Simulation summary

DFT-LDA gives a neutral missing zirconium atom in barium zirconium phosphide (BaZrP2) (space group R-3m) (28-atom cell, from the pure elements) (remark: doubtful: it includes the strain energy of another functional's geometry) a formation energy of 6.96 eV. PET-OMat-S (machine-learned potential) gives the Sc-Co compound Sc4Co (space group I4/m) a volume per atom of 21.0 Å3/atom. HSE06 hybrid DFT predicts that a thin film exposing the (100) face of lanthanum tin selenide (La2SnSe5) (about 12 Å thick (on the ordered crystal's own axes), with S for the outermost Se) has a calculated band-gap energy of 0.00 eV. PET-OMat-S (machine-learned potential) gives palladium at the ruthenium position in L21 AlNbRu2 (1 in 16) a substitution energy E_sub of 0.59 eV. r2SCAN meta-GGA predicts that niobium chromium sulfide (NbCrS5) (space group P21/m) (remark: doubtful: it includes the strain energy of another functional's geometry) has an enthalpy of formation of -0.94 eV per atom. DFT (PBEsol) gives a neutral cobalt-on-titanium antisite defect (13-fold site) in Ti-Co compound Ti5Co2 (space group C2/c) (28-atom cell, Co-rich) (remark: doubtful: it relaxed to a cell whose proportions differ from the given one's by over 8%) a formation energy of -0.19 eV. HSE06 hybrid DFT gives Rh8CoNi (space group P2/m) (remark: doubtful) a volume per atom of 13.3 Å3/atom. HSE06 hybrid DFT predicts that gallium at the silicon position (site 1 of 7) in GeSi5 (space group Pmm2) (1 in 40) has a calculated largest spacing between adjacent energy levels near the Fermi level of 0.866 eV and a calculated E_gap (HOMO-LUMO) of 0.000 eV. HSE06 hybrid DFT gives a neutral missing tantalum atom in 6H hexagonal perovskite Ba3O9SrTa2 (30-atom cell, from the pure elements) (remark: doubtful: it includes the strain energy of another functional's geometry) a formation energy of 17.81 eV. HSE06+D3 gives a two-dimensional structure of CdPSSe2 (space group C2/m) (2 layers) an EA of 3.91 eV. BEEF-vdW predicts that a thin film exposing the (11-20) face of barium palladium phosphide (BaPdP) (about 8 Å thick (on the ordered crystal's own axes), with La for the outermost Ba) has a calculated band-gap energy of 0.00 eV. DFT-LDA gives titanium vanadium sulfide (TiVS2) (space group P-31m) (remark: doubtful: it includes the strain energy of another functional's geometry) an enthalpy of formation of -1.47 eV per atom. WC gives the (0001) surface of La-Zn-In compound La4Zn2In (space group R-3m) (8.4 Å film) a calculated band-gap energy of 0.00 eV. DFT (PBEsol) gives the La-Pt-Cu compound La3Pt2Cu4 (space group C2/m) a volume per atom of 20.4 Å3/atom. MS-PBEl predicts that the (100) surface of Ce-Pd-Al compound CePdAl3 (space group I4mm) (4.3 Å film) has a vacuum work function of 4.07 eV. r2SCAN meta-GGA predicts that rubidium lanthanum indium oxide (Rb2LaInO4) (space group P2/m) has a volume per atom of 17.7 Å3/atom. PET-OMAD-S (machine-learned potential) predicts that ordered Cu2ZnSiTe3.5Se0.5 (space group P1) has an incompressibility of 58 GPa. rVV10 gives a neutral interstitial boron atom in Se4Ta2Te2W (space group P3m1) (36-atom cell, from the pure elements) (remark: doubtful: the cells may differ in a second way, such as a distortion that only some of them made, so their differences needn't come from the stated change) a formation energy of 1.07 eV. r2SCAN meta-GGA predicts that a neutral missing arsenic atom (site 3 of 3) in calcium palladium gold arsenide (Ca2Pd3AuAs4) (space group P-4m2) (40-atom cell) has an average outward breathing displacement of the defect's nearest neighbours of -0.444 Å and a maximum change in position of a host atom of 1.038 Å. r²SCAN+D3(BJ) gives C2FKO6Pb2 (space group P63/mmc) a conduction-band effective mass of 0.57 m0. DFT (PBEsol) gives the (001) surface of ZnTa2O6 (zinc tantalate) (space group P42/mnm) (13.7 Å film) an ionisation energy of 7.26 eV. r²SCAN+SOC gives a neutral Pd-on-In antisite in Mg5Pd4In4 (space group P-1) (26-atom cell, from the pure elements) (remark: doubtful: it includes the strain energy of another functional's geometry) a formation energy of -0.12 eV. DFT (PBEsol) predicts that the Ba-Mg-Pd-Al compound BaMgPdAl (space group R3m) has an incompressibility of 39 GPa. PET-OMat-S (machine-learned potential) predicts that CaMnRuSi2 (space group I-4m2) has an incompressibility of 105 GPa. r2SCAN meta-GGA gives aluminum at the germanium position in AsGe3LaRh6 (space group P-6m2) (1 in 9) a density of electronic states g(E) within roughly 0.4 eV on either side of the Fermi level of 0.376 states/eV per atom. optB86b-vdW predicts that a neutral Se vacancy (site 2 of 5) in CdZn5SSe5 (space group Cm) (36-atom cell, from the pure elements) (remark: doubtful: it includes the strain energy of another functional's geometry) has a formation energy of 2.72 eV. r²SCAN+rVV10 predicts that the (110) surface of hafnium oxide (Hf4O) (space group Fdd2) (14.9 Å film) has a vacuum work function of 3.52 eV. HSE06 hybrid DFT predicts that the (100) surface of Ag2Zn2Sn (space group P4/mbm) (3.9 Å film) (remark: doubtful) has a density of electronic states g(E) within roughly 0.2 eV on either side of the Fermi level of 0.278 states/eV per atom. r2SCAN meta-GGA gives the (100) surface of Y-Cu-Ga compound YCu2Ga2 (space group P4/nmm) (4.0 Å film) a density of electronic states g(E) within roughly 0.2 eV on either side of the Fermi level of 0.694 states/eV per atom. DFT (PBEsol) gives the (100) surface of Pd-Ga-Al compound PdGaAl (space group I4mm) (8.3 Å film) an E_surf of 1.23 J m⁻². r2SCAN meta-GGA predicts that InGaAs2 (space group I-42m) has an a-axis length of 5.891 Å and a unit-cell parameter c of 23.52 Å. DFT (PBEsol) gives Cl substituting for S in MoCS (space group Cmc21) (1 in 12) an a-axis length of 3.012 Å, a lattice constant b of 10.11 Å, a unit-cell parameter c of 4.574 Å, a mean separation between the doped site and its nearest neighbour (NN) of 2.169 Å and a change in average atomic volume of 0.747 %.